Computed values

According to rSCAN, Al6 As7 In2 P1 [P3m1, trigonal] (remark: doubtful: it includes the strain energy of another functional's geometry) has a ΔEf of -0.57 eV atom⁻¹.